Al2InAs3 (I-4m2) by MACE-MPA-0 (machine-learned potential) (remark: without LO-TO splitting) -> maximum zone-center phonon frequency (no LO-TO splitting) 333 cm-1
Ca2BaPAs (P4mm) by DFT-r2SCAN (remark: without LO-TO splitting) -> maximum zone-center phonon frequency (no LO-TO splitting) 320 cm-1
Ga4PN2Sb (Pm) by HISS (remark: without LO-TO splitting) -> maximum zone-center phonon frequency (no LO-TO splitting) 617 cm-1
EuOF (R-3m) by DFT-r2SCAN (remark: without LO-TO splitting) -> maximum zone-center phonon frequency (no LO-TO splitting) 432 cm-1